Neutral V_{Ga} in orthorhombic GaIn2N3 (space group Imm2) (supercell of 30 atoms) was studied in LDA, where its computed HOMO-LUMO energy gap ΔEHL equals 0.054 eV.
monoclinic Pt3PdGe4 (space group Pm) was studied in PBEsol, where its formation energy per atom equals -0.52 eV per atom.
Within LDA, a (001) film of NiFe (about 9 Å thick ({110} on the underlying cubic axes), with Ru for the outermost Fe) is found to have a work function of 4.84 eV.
The (11-20) surface of CuPt-ordered InGaSb2 (space group R3m) (8.9 Å film) was studied in PBE (remark: doubtful: it includes the strain energy of another functional's geometry), where its γ_surf equals 0.33 J m-2.
Within PBEsol, B substituting for C in Ti4GaAlC2 (space group P-6m2) (1 in 8) is found to have a substitution energy of 1.55 eV.
Neutral V_{O} (site 4 of 6) in orthorhombic ZrHf3O8 (space group Amm2) (supercell of 24 atoms) was studied in WC, where its computed largest energy gap near the Fermi level equals 2.668 eV and its computed HOMO-LUMO energy gap ΔEHL equals 1.176 eV.
a trigonal MoHfCN(11-20) slab (space group P3m1) (6.0 Å slab) was studied in r2SCAN, where its electronic density of states near the Fermi level (within about 0.2 eV) equals 0.561 states/eV per atom.
an orthorhombic CuLi2O2(010) slab (space group Immm) (5.4 Å slab) was studied in LDA, where its magnetization M equals 0.18 μB/atom.
Within PBE, a hexagonal Fe6NbGe6(10-11) slab (space group P6/mmm) (3.8 Å slab) is found to have a magnetization M of 0.90 μB/atom.
Measurements on AlB2 (P6/mmm) find a formation enthalpy of -67 kJ/mol (hexagonal). Within rev-vdW-DF2, hexagonal AlB2 (space group P6/mmm) (remark: doubtful: it includes the strain energy of another functional's geometry) is found to have a formation energy per atom of -0.05 eV per atom.
Neutral V_{Al} in AlAs (supercell of 32 atoms) was studied in LDA (remark: doubtful: the moment doesn't fit the electron count, so bands are partly filled on this k-mesh), where its total spin moment per cell equals 1.677 μB and its maximum atom-resolved spin moment equals 0.285 μB.
trigonal AlInPSb (space group P3m1) was studied in PBEsol, where its electronic density of states near the Fermi level (within about 0.2 eV) equals 0.105 states/eV per atom, its VRH shear modulus G equals 24.59 GPa, its Hill-averaged Young's modulus equals 63.95 GPa, its elastic stiffness constant C11 equals 83.75 GPa, its elastic stiffness constant C12 equals 38.44 GPa and its elastic stiffness constant C13 equals 31.00 GPa.
A sheet of monoclinic Zr3S4Se2 (space group C2/m) (N = 2 layers) was studied in r2SCAN+rVV10, where its E_vac − E_VBM equals 6.26 eV.
Within PBEsol, Li2ZnSi3 (space group P3m1) (remark: doubtful: it includes the strain energy of another functional's geometry) is found to have a formation energy per atom of -0.15 eV per atom.
In the lab, SnS2 (P-3m1) shows an ionisation energy of 6.44 eV (single crystal, 300 K, slight surface contamination, possible band bending, XPS). A sheet of 1T-SnS2 (N = 3 layers) was studied in PBE+D3(BJ), where its E_vac − E_VBM equals 6.68 eV.
A (001) film of CdO (~12 Å thick) was studied in PBEsol (remark: doubtful), where its work function equals 4.99 eV.
Within PBEsol, rhombohedral InGaO3 (space group R-3) is found to have a density of 6.896 g/cm^3, an average nearest-neighbor distance of 1.988 Å, a length of lattice vector a of 5.242 Å, a c lattice constant of 14.12 Å and an average distance d_avg from Ga to the 6 nearest atoms of 2.015 Å.
Within revPBE, Si2N2O (space group Cmc21) is found to have a computed largest energy gap near the Fermi level of 5.287 eV and a computed HOMO-LUMO energy gap ΔEHL of 5.287 eV.
A sheet of 3R-MoSSe (N = 4 layers) was studied in PET-OMAD-S+D3(BJ) (machine-learned potential), where its energy of cleavage equals 0.94 J m-2.
Within SevenNet-0 (machine-learned potential), a tetragonal TiHf2N3(110) slab (space group I4/mmm) (6.7 Å slab) is found to have a γ_surf of 1.41 J m-2.
a rhombohedral Si2GeSn(11-20) slab (space group R3m) (4.1 Å film with H-terminated surfaces) was studied in MS2, where its conduction band minimum below the vacuum level equals 2.81 eV.
Neutral Li_{i} in rhombohedral Sn2BiNaO6 (space group R3) (supercell of 30 atoms) was studied in PBEsol, where its largest displacement magnitude among host-lattice atoms equals 1.039 Å.
monoclinic Al3YP3N (space group Cm) was studied in SCAN, where its average electron effective mass equals 0.48 mₑ.
Within r2SCAN+D4, a tetragonal GaAgS2(110) slab (6.0 Å slab) is found to have a conduction band minimum below the vacuum level of 3.80 eV.